Calculated properties

cubic GeSiTe₃ [F-43m]
functional: DFT (PBE)
density: 2.85 g/cm³
energy above competing phases: 46 meV/atom
cohesive energy: 3.13 eV/atom

ZrFe4Co6Cu [P4/mmm]
functional: DFT (PBE)
formation energy: -0.08 eV/atom

orthorhombic CsPbAs [Pmn2₁]
functional: r2SCAN+rVV10
volume: 37.4 Å³/atom

monoclinic Li₂BaSn₂N₄ [C2/m]
functional: r2SCAN meta-GGA
density: 6.06 g/cm³
cohesive energy: 3.82 eV/atom